Simulation summary

Within r²SCAN+rVV10, polar orthorhombic (Pca21) HfO2 with La on 6.25% of the cation sites and compensating vacancies on 1.56% of the O sites (clamped to the polar phase's (111) plane at -2% biaxial strain, in its own lowest orientation, one quasi-random Hf30La2O63 cell) is found to have a mean Bader charge of La of 2.14 e, a mean Bader charge of Hf of 2.72 e and a mean Bader charge of O of -1.36 e.

Within r²SCAN+rVV10, non-polar orthorhombic (Pbcn) HfO2 with La on 6.25% of the cation sites and Nb on 6.25% of the cation sites (clamped to the polar phase's (001) plane at 0% biaxial strain, in its own lowest orientation, one quasi-random Hf28La2Nb2O64 cell) is found to have a mean Bader charge of La of 2.18 e, a mean Bader charge of Hf of 2.74 e, a mean Bader charge of Nb of 2.89 e and a mean Bader charge of O of -1.36 e.

antipolar Pbca-Hf0.5Zr0.5O2 with 9.38% of the host cations replaced by lanthanum and 9.38% by phosphorus (σ = 0, single SQS configuration, Hf13Zr13La3P3O64) was studied in r²SCAN+rVV10, where its mean Bader charge of La equals 2.17 e, its mean Bader charge of Hf equals 2.72 e, its mean Bader charge of Zr equals 2.68 e, its mean Bader charge of P equals 3.85 e and its mean Bader charge of O equals -1.38 e.

Within r²SCAN+rVV10, Hf0.5Zr0.5O2:La,Ce (antipolar Pbca, La = 6.25% of cations, Ce = 3.12% of cations, compensating V_O = 1.56% of O sites) (σ = 0, single SQS configuration, Zr15Hf14La2CeO63) is found to have a mean Bader charge of La of 2.14 e, a mean Bader charge of Hf of 2.72 e, a mean Bader charge of Zr of 2.69 e, a mean Bader charge of Ce of 2.41 e and a mean Bader charge of O of -1.35 e.